{"compound": "OH adsorbed on bare TiN(111), ending in Ti", "system": "coverage 1.08 per nm², intact", "method": "rev-vdW-DF2", "remark": "at best metastable, as a reacted form is lower in r2SCAN+rVV10", "shortest adsorbate–surface O–Ti distance [Å]": 2.13}
{"compound": "EtCOOH adsorbed on hydroxylated anatase TiO2(001), with 4.7 terminal OH per nm²", "system": "molecularly adsorbed at 0.78 per nm²", "method": "r²SCAN+rVV10", "remark": "the real surface's reconstruction is left out", "shortest adsorbate–surface O–Ti distance [Å]": 2.01, "shortest O-H···O hydrogen bond length, from the adsorbate's H to the acceptor [Å]": 1.34, "largest-magnitude change in O-H bond length on adsorption (signed) [Å]": 0.129, "largest-magnitude change in C-O bond length on adsorption (signed) [Å]": -0.083}
{"compound": "O2 adsorbed on bare C54-TiSi2(001)", "system": "coverage 0.64 per nm², intact", "method": "RPBE", "remark": "the thin slab distorts; the surface is metastable, as it has a lower form; at best metastable, as a reacted form is lower in r2SCAN+rVV10", "shortest adsorbate–surface O–Ti distance [Å]": 1.92}